Computed values

r2SCAN gives a Ga atom (bonded to 4 O; 3.90 Å from the defect) at interstitial H (charge -1; as a hydroxyl; nearest metals Zn at 2.3 Å, Zn at 2.4 Å, Zn at 2.6 Å, Zn at 2.7 Å and Ga at 3.0 Å) in non-crystalline Ga-Zn oxide of metal composition Ga:Zn = 1:2 (remark: such values missed their lab check; a learned potential made the glass; metals trap two of the electrons, and in HSE06 such forms are almost never as stable as charge +1; includes a lasting rearrangement of the glass) a quadrupole coupling C_Q of ⁷¹Ga of -17.3 MHz and a field-gradient asymmetry η of 0.70.

HSEsol gives Cl on O's site next to Mg on Ga's site in beta-Ga2O3 (C2/m) (in its lowest form at each charge) (remark: not checked against measurements) a relaxation volume (charge +1, Fermi level at the valence band top) of 12.9 Å³ and a relaxation volume (charge +1, Fermi level at the conduction band bottom) of 20.1 Å³.

PBEsol ΔSCF on HSE06 geometries predicts that a Zn atom (bonded to 3 O at 1.92 to 2.04 Å and 1 S at 2.26 Å; bonded to the added S; 1.6 Å into the amorphous InGaZn4O7 from the interface) at an O vacancy with added S (charge 0; 0.1 Å into the amorphous Al2O3 from the interface) in a stack of amorphous Al2O3 on amorphous InGaZn4O7 (remark: atoms' shifts narrowly missed their lab check; one small model of the interface; includes a wider rearrangement of the stack) has a core-level Zn 2p binding-energy shift (relative to the same atom without the defect) of 0.03 eV, an initial-state part of the Zn 2p shift (relative to the same atom without the defect) of 0.32 eV and a final-state (screening) part of the Zn 2p shift (relative to the same atom without the defect) of -0.29 eV.

r2SCAN gives a Ga atom (bonded to 4 O; to 5 O without the defect; 2.50 Å from the defect) at interstitial H (charge +1; as a hydroxyl; nearest metals Ga at 2.5 Å, Ga at 2.5 Å, In at 2.8 Å, In at 2.8 Å and Ga at 3.2 Å) in InGaZnO4 in the amorphous phase (remark: not checked against measurements; a learned potential made the glass; includes a lasting rearrangement of the glass; without the cell's charged background, about 0.2 eV higher per unit of positive charge; with the core hole its sign may differ) an initial-state Ga 1s binding-energy shift (relative to its element's mean in the defect-free film) of 0.07 eV and an initial-state Ga 1s binding-energy shift (relative to the same atom without the defect) of 0.32 eV.

rev-vdW-DF2 gives the reaction Pt(CH3)3(Cp)* → Pt(CH3)2(Cp)* + CH3* on Si-terminated PtSi(011) (axes b < a < c) precovered with 3.8 N(CH3)2 per nm² (lateral cell area: 1.58 nm²) (remark: this method missed its lab check on clean surfaces' barriers) an activation barrier from the adsorbed reactant of 0.97 eV and an energy of the transition state relative to the gas-phase reactant of 0.46 eV.

r2SCAN+rVV10 predicts that (0001)-oriented wurtzite-type Al0.67Sc0.33N between Ru(0001) electrodes at zero bias (8 cation planes thick, ordered alloy with zigzag chains of the rarer cation, hcp Ru strained to fit the film, abrupt single-domain model, with 1 N added for each outermost cation at its top interface, polarized away from the top interface) (remark: not checked against measurements) has an out-of-plane electric field in the film (negative if it opposes the polarization) of -5.2 MV/cm.

r2SCAN predicts that an In atom (bonded to 5 O; 3.40 Å from the defect) at an O vacancy (charge +2; the missing O was bonded to 3 In; nearest metals In at 2.0 Å, In at 2.0 Å, In at 2.2 Å, In at 3.4 Å and In at 3.4 Å) in non-crystalline In-Zn oxide of metal composition In:Zn = 2:1 (remark: not checked against measurements; a learned potential made the glass; without the cell's charged background, about 0.2 eV higher per unit of positive charge; with the core hole its sign may differ) has an initial-state In 1s binding-energy shift (relative to its element's mean in the defect-free film) of 0.00 eV and an initial-state In 1s binding-energy shift (relative to the same atom without the defect) of -0.09 eV.

r2SCAN-D4//ωB97X-D3(BJ) predicts that an intermediate of the gas-phase ligand exchange MoF5 + Al(N(CH3)2)3 → Mo(N(CH3)2)F4 + Al(N(CH3)2)2F (doublet, with both the old and the new bonds) (remark: not checked against measurements) has an enthalpy at 298 K relative to the separated reactants of -214.9 kJ/mol.

LDA predicts that Li/V co-doped rocksalt AlN with 12.5% Li and 12.5% V on the cation sites (zero stress, one Al36Li6V6N48 special quasirandom structure (SQS)) (remark: the same calculation in HSE06 missed its lab check) has a calculated band gap (counting any defect levels) of 0.4 eV.

HSE06 gives an Ag atom occupying a Si lattice site in 3C-SiC (charge-state-specific ground-state geometry) (remark: the spin is unsure; not checked against measurements) a transition level above valence band (0/-1) of 1.62 eV, a pressure coefficient of the transition level's height above the valence band (0/-1) of 3 meV/GPa and a pressure coefficient of the transition level's depth below the conduction band (0/-1) of -6 meV/GPa.

HSE06 on r2SCAN geometries gives an O atom (bonded to 1 In and 2 Zn; 2.91 Å from the defect) at an O vacancy (charge +2; the missing O was bonded to 3 In and 1 Zn; nearest metals Zn at 2.1 Å, In at 2.3 Å, In at 2.4 Å, In at 2.6 Å and Ga at 3.8 Å) in amorphous In-Ga-Zn oxide (In:Ga:Zn = 3:1:1) (remark: such values missed their lab check; a learned potential made the glass) a quadrupole coupling C_Q of ¹⁷O of 4.65 MHz.

r2SCAN+rVV10//rev-vdW-DF2 predicts that HfH(NH2)CpCl2 adsorbed on Hf/N-terminated HfN(100) (remark: the same calculation in rev-vdW-DF2 missed its lab check) has a formation energy (against Hf(s), CH4(g), HCl(g), NH3(g) and H2(g)) of -3.31 eV.

LDA gives the perovskite modification of LaLuO3 ((111)-oriented film under +2% biaxial strain, space group P21/c, pseudocubic setting with a ≤ b ≤ c) (remark: not checked against measurements) a lattice constant a of 4.114 Å, a lattice constant b of 4.114 Å, a lattice constant c of 4.161 Å, a volume per formula unit of 70.36 Å³, a mean bond angle at the anions that join octahedra of 142.5 degrees and a largest deviation of a cell angle from 90° of 2.0 degrees.

HSE06 on r2SCAN geometries predicts that a single Ni interstitial in H-free a-SiOC containing 9% C (averaged over cells with only the lowest-energy site of each counted) (remark: not checked against measurements; the glass is a bond-switching model) has a transition level above valence band (+2/+1) of 1.60 eV, a transition level above valence band (+1/0) of 3.38 eV and a transition level above valence band (0/-1) of 3.86 eV.

HSE06 on r2SCAN geometries gives a Ga atom (bonded to 5 O; 3.16 Å from the defect) at interstitial H (charge -1; as H on metal; nearest metals Ga at 1.6 Å, Ga at 2.7 Å, Ga at 3.2 Å, Ga at 3.2 Å and Zn at 3.4 Å) in amorphous Ga-Zn oxide (Ga:Zn = 5:1) (remark: such values missed their lab check; a learned potential made the glass; usually not the lowest form at this charge; includes a lasting rearrangement of the glass) a quadrupole coupling C_Q of ⁷¹Ga of -16.2 MHz.

PBEsol on HSE06 geometries predicts that Mg on Hf's site next to interstitial Cu in monoclinic HfO2 (P21/c) (charge 0, spin 1/2, about C1 symmetry, nucleus: Hf with 7 O at 2.00 to 2.28 Å, 3.77 Å from the atom with the most spin) (remark: hardly checked against measurements for such a metal; the isotropic part lacks core polarization) has an isotropic ¹⁷⁷Hf hyperfine coupling a of 4.21 MHz and an axial ¹⁷⁷Hf hyperfine coupling b (A∥ = a + 2b) of 1.03 MHz.

r2SCAN+rVV10//rev-vdW-DF2 gives the reaction SiICH3* → CH3* + SiI* on Mo/Si-terminated tetragonal MoSi2(110) (remark: the same calculation in rev-vdW-DF2 missed its lab check) an activation barrier from the adsorbed reactant of 1.86 eV.

r2SCAN gives an H interstitial near the interface of pseudomorphic In0.5Ga0.5P with GaAs(001) (interface 1, 7.1 Å into the GaAs, charge-dependent bonding: 1 As + 1 Ga (q = +1), 1 Ga (q = -1)) (remark: one site in one model; shallow levels aren't counted) a stable charge with the Fermi level at the VBM of GaAs of 1 e and a stable charge with the Fermi level at the CBM of GaAs of -1 e.

RPBE ΔSCF on r2SCAN+rVV10 geometries gives a C atom (bonded to 3 H and C; one of 2 alike) of intact adsorbed HNEt2 on uncovered (0001) face of ruthenium (coverage 0.99 × 10¹⁴ cm⁻²) (remark: not checked against measurements) a core-level C 1s binding-energy shift (relative to C bonded to 3 H and C in gaseous HNEt2, after adding the adsorbate-free surface's work function) of -0.93 eV.

rev-vdW-DF2 predicts that the TS geometry for migration of atomic nitrogen into Pt(111) (θ_N = 10.6 nm⁻² (5 atoms/cell), least-bound adatom between its lowest on-surface minimum and its lowest subsurface minimum at depth ≤ 2.15 Å, rest of the adlayer still adsorbed) has a largest displacement of a host atom (in the cell, from all its N atoms together) of 1.36 Å and a strain energy of the host lattice (in the cell, from all its N atoms together) of 3.20 eV.

rev-vdW-DF2 predicts that MoCl5* on Al-precovered Mo(321), 5.4 Al nm⁻² (lateral cell area: 1.11 nm²) (remark: this method missed its lab check on clean surfaces; it may split as it lands) has an adsorption energy (negative if bound) of -4.94 eV.

binary-encounter-Bethe (BEB) theory on G0W0 levels//ωB97X-D3(BJ) predicts that gaseous Si2 (name: disilicon) (remark: not checked against measurements) has a total electron-impact ionization cross section at 50 eV of 9.02 Å², a total electron-impact ionization cross section at 70 eV of 8.45 Å², a total electron-impact ionization cross section at 100 eV of 7.43 Å², a total electron-impact ionization cross section at 200 eV of 5.12 Å², a total electron-impact ionization cross section at 500 eV of 2.70 Å² and a total electron-impact ionization cross section at 1000 eV of 1.56 Å².

r2SCAN molecular dynamics gives one impact of a neutral 50 eV Ar atom on structurally rearranged model of a-Si3N4 with F and NH species (incident at 75° from the normal, on a line that passes 1.95 Å from F 0.4 Å below the top and 1.99 Å from H 0.7 Å above the top, slab at 0 K, depths below the host's highest atom, negative above it) (remark: one trajectory, not a mean; a learned potential made the glass) a distance from the projectile to its nearest atom (at 25.9 fs) of 3.23 Å, a distance from the projectile to its nearest atom (at 30.1 fs) of 2.98 Å, a distance from the projectile to its nearest atom (at 55.5 fs) of 2.87 Å, a distance from the projectile to its nearest atom (at 76.8 fs) of 1.64 Å, a distance from the projectile to its nearest atom (at 100.2 fs) of 2.18 Å and a distance from the projectile to its nearest atom (at 127.9 fs) of 3.29 Å.

optB88-vdW//rev-vdW-DF2 gives surface SiH3N(CH3)2 splitting into N(CH3)2 and SiH3, all adsorbed, on Co/Si-terminated CoSi(100) precovered with 2.6 acac per nm² (1.56 nm² cell, acac: acetylacetonate) (remark: the same calculation in rev-vdW-DF2 missed its lab check on clean surfaces' barriers; only an estimate, as no saddle converged; it binds differently on the clean surface; the clean surface's cell may differ in width) an energy of the transition state less that on the clean surface, both relative to the gas of 1.89 eV.